At the DFT-r2SCAN level, RbBa₂(N₃)₅ [No. 13] shows a distance to the next valence band of 0.00 eV.

According to DFT-r2SCAN, LiAgPa₂S₆ (lithium silver protactinium sulfide) [No. 146] has a distance to the next valence band of 0.02 eV.

According to r2SCAN+rVV10, Na3Tb2DyTe6 [C2/m] has a distance to the next valence band of 0.00 eV.

According to r2SCAN+rVV10, Tl₃PmSm₂S₆ (thallium promethium samarium sulfide) [No. 12] has a distance to the next valence band of 1.07 eV.

According to r2SCAN+rVV10, C12H10N10Zn [P-1] has a distance to the next valence band of 0.00 eV.

At the DFT-r2SCAN level, Cs₂BaHgF₆ (cesium barium mercury fluoride) [No. 225] shows a distance to the next valence band of 0.00 eV.

At the DFT-r2SCAN level, Tb₂O(SeO₃)₂ [No. 138] shows a distance to the next valence band of 0.00 eV.

At the DFT-r2SCAN level, RaAl₂As₂O₇ [No. 155] shows a distance to the next valence band of 0.00 eV.

According to r2SCAN+rVV10, Ac₂SiBr₂ [No. 164] has a distance to the next valence band of 0.00 eV.

At the r2SCAN+rVV10 level, LaY₃Te₆ (lanthanum yttrium telluride) [No. 11] shows a distance to the next valence band of 0.34 eV.

According to DFT-r2SCAN, FrLi₅(BO₃)₂ [No. 15] has a distance to the next valence band of 0.00 eV.

According to r2SCAN+rVV10, C₁₆H₁₂CdO₅ [No. 13] has a distance to the next valence band of 0.48 eV.